First-principles data

β-Ga<sub>2</sub>O<sub>3</sub> (space group C2/m, #12), Ca<sub>Ga</sub>-Cl<sub>O</sub>, charge +1, spin 1/2, on the O site with 3 Ga at a mean 1.91 Å and the Ga site with 6 O at a mean 2.00 Å, about C1 symmetry, nucleus: Ga with 4 O at 1.83 to 1.87 Å, 4.32 Å from the atom with the most spin / DFT-HSE06 / e²qQ/h for ⁶⁹Ga: 15.6 MHz / quadrupole asymmetry parameter: 0.89 / atomic spin population (Voronoi partitioning): 0.001 electrons / local p-channel spin population (PAW-sphere projection): 0.001 electrons / atomic d spin population ρ<sub>d</sub> (PAW sphere): 0.001 electrons
GaN, Ca<sub>Ga</sub>-Sc<sub>Ga</sub>, charge +1, spin 1, about Cs symmetry, nucleus: Ga with 4 N at 1.91 to 1.99 Å, 1.99 Å from the atom with the most spin, mean of 2 alike / r2SCAN on HSE06 geometries / e²qQ/h for ⁶⁹Ga: 20.9 MHz / atomic spin population (Voronoi partitioning): -0.006 electrons
ZnGaInO<sub>4</sub> (space group P2/m, #10), Li<sub>Zn</sub>-Mg<sub>Zn</sub>, Ga and Zn ordered in rows, charge 0, spin 1/2, about C1 symmetry, nucleus: Ga with 5 O at 1.87 to 2.11 Å, 1.91 Å from the atom with the most spin / r2SCAN on HSE06 geometries (remark: the sign means little, as η is near 1) / e²qQ/h for ⁶⁹Ga: -11.3 MHz